Computed values

C6H6BIO2 (P-1, No. 2) by r²SCAN+D3(BJ) => hole effective mass (harmonic mean over directions) 3.595 m₀
AgBaSbO4 (P-42c, No. 112) by TASK (remark: doubtful) => hole effective mass (harmonic mean over directions) 2.685 m₀
GaScF6 (R-3, No. 148) by HSE06 (remark: doubtful) => hole effective mass (harmonic mean over directions) 3.480 m₀
Al4CaBaSe4Te4 (C222, No. 21), uniaxially strained by +1.5% along [010] by EV93 => hole effective mass (harmonic mean over directions) 0.688 m₀
cadmium metagermanate (R-3c, No. 167) by LDA => hole effective mass (harmonic mean over directions) 1.903 m₀
Li10SiP2Se12 (P42mc), +1% uniaxial strain along [100] by r2SCAN (remark: doubtful) => hole effective mass (harmonic mean over directions) 2.659 m₀
SnCd2Ag4GeS8 (Pm, No. 6), external pressure of 4.5 GPa by BEEF-vdW => hole effective mass (harmonic mean over directions) 0.433 m₀
tin niobate (C2/c, No. 15) by PBEsol => hole effective mass (harmonic mean over directions) 0.885 m₀
CsRbLi2SiO4 (P-1) by r2SCAN => hole effective mass (harmonic mean over directions) 3.967 m₀
Zn4CdS3Se2 (I-4m2, No. 119) by r2SCAN => hole effective mass (harmonic mean over directions) 0.389 m₀
ZrBi3LiNa2S8 (C2/m, No. 12) by PBEsol (remark: doubtful) => hole effective mass (harmonic mean over directions) 0.466 m₀
Kr (P63/mmc), at 2 GPa by rev-vdW-DF2 => hole effective mass (harmonic mean over directions) 1.416 m₀
Al4GaSc3N8 (Cm, No. 8), -1% isotropic strain within the (010) plane by MS-B86bl (remark: doubtful) => hole effective mass (harmonic mean over directions) 3.883 m₀
C4H4N6S2 (C2/c, No. 15), external pressure of 2 GPa by r²SCAN+rVV10 (remark: doubtful) => hole effective mass (harmonic mean over directions) 2.280 m₀
BaGa2O4 (Pnma) by r2SCAN (remark: doubtful) => hole effective mass (harmonic mean over directions) 1.426 m₀
BiPbSe2F (P4/nmm, No. 129), in the unit cell of BaBiSe2F by AM05 => hole effective mass (harmonic mean over directions) 0.511 m₀